DFT results

| Crystal | Space group | System | Theory | Shortest O-Al distance [Å] |
|---|---|---|---|---|
| cubic AlRu | Pm-3m, no. 221 | substitutional-interstitial Si-O pair (Si on the Al site), CsCl prototype, 108-site cell, d = 4.46 Å, non-overlapping host neighbour shells, O neighbours: 2 Al + 2 Ru | DFT-r2SCAN | 1.81 |